Simulation summary

[RPBE ΔSCF on r2SCAN+rVV10 geometries] Ru(0001)-p(2×2)-O (θ = 1/4, hcp sites), Nb atom (bonded to 5 Cl, and to O of the surface) of intact adsorbed NbCl5, coverage 0.99 per nm² (remark: not checked against measurements; less sure for a transition metal in a compound): shift in Nb 3d5/2 core ionisation energy (binding energy plus adsorbate-free surface work function) relative to niobium attached to 5 Cl in NbCl5 gas = -4.40 eV